First-principles data

Task: estimate the r²SCAN+rVV10 result for the reaction RuO4 → RuO4* (between the inhibitors) at a full inhibitor layer of CF3COOH (bound by CF3COOH → C2O2F3* + ½ H2; 6.3 per nm²), less one molecule per cell, on bare Ru(0001) surface (surface cell area 1.57 nm²) (remark: not checked against measurements; the inhibitors move aside, over an unknown barrier; the top may be a constrained point on the way into the layer).
Answer: E_TS relative to the separated reactants 0.35 eV and activation barrier from the adsorbed state 0.66 eV

Task: estimate the LAK on r²SCAN geometries result for an O atom (bonded to 1 Ga and 2 Zn; 2.15 Å from the defect) at an O vacancy holding two H (charge +2; as one H on metal and a hydroxyl; the missing O was bonded to 2 In, 1 Ga and 1 Zn; nearest metals Ga at 1.9 Å, Zn at 2.1 Å, In at 2.3 Å, In at 2.5 Å and Zn at 3.3 Å) in a-InGaZnO4 (cooling rate 3 K/ps) (remark: such values missed their lab check; a learned potential made the glass).
Answer: ¹⁷O quadrupolar coupling constant C_Q 4.48 MHz

Task: estimate the r²SCAN-D4//ωB97X-D3(BJ) result for the gas-phase dissociation Ru(allyl)Br(CO)2 → Ru(allyl)(CO)2 + Br (remark: not checked against measurements).
Answer: bond dissociation energy D_0 2.77 eV

Q: What does transition-state theory on rev-vdW-DF2//r²SCAN+rVV10 give for the reaction [C2H2N3]* + Mo(CO)6 → [C2H2N3]Mo(CO)5* + CO at a full inhibitor layer of 1,2,4-triazole (bound by triazole + OH* → C2H2N3* + H2O; 3.4 per nm²) on amorphous SiO2 surface with an OH density of 4.1 nm⁻² (at a gas pressure of 10 Pa, in a 1.45 nm² simulation cell) (remark: not checked against measurements; an unconfirmed saddle; one patch of a glass that a learned potential made; the slab has a lower form; with estimated vibrations)?
A: The Arrhenius activation energy of the reaction from the adsorbed state at 250 °C is 1.36 eV, the log10 of the forward rate constant from the adsorbed state (s⁻¹) at 250 °C is -0.1, the log k_b (base 10, backward reaction, s⁻¹) at 250 °C is 4.7 and the base-10 logarithm of the reactive sticking coefficient, 250 °C is -12.9.